First-principles data

Within r2SCAN+U, monoclinic Ba<sub>2</sub>PrMoO<sub>6</sub> (No. 12) (remark: 4f moments left out) is found to have a largest atomic magnetic moment of 0.52 Bohr magnetons, a magnetisation μ<sub>0M</sub> of 0.00 T and a FM stabilisation energy against the most favourable competing order of -13 meV per magnetic atom.